Crystal & Case & Functional & Remark & Lower limit of log10 of the uptake rate on Co(0001) over that on SiOCH (150 °C) & Upper limit of log10 of the uptake rate on Co(0001) over that on SiOCH (150 °C) \\
\hline
pristine Co(0001) against a methylated amorphous SiO2 model of SiOCH bearing 2.8 Si-CH3 and 1.4 OH groups per nm² & initial uptake of bis(ethylcyclopentadienyl)ruthenium after the inhibitor ethanol (100 Pa; a full layer wherever it stays), precursor at 10 Pa & transition-state theory on optB88-vdW//r²SCAN+rVV10 (no better than guessing on published processes) & r2SCAN+rVV10 missed its lab check on sticking probabilities; first steps on ideal surfaces, not a film's selectivity; one patch of a glass that a learned potential made; the limits are for a further step that takes 1 s or no time; the slab may have a lower form; this approach missed its lab check on selectivity; uptake on Co(0001) is rough; uptake on SiOCH is rough & -13.5 & -9.9 \\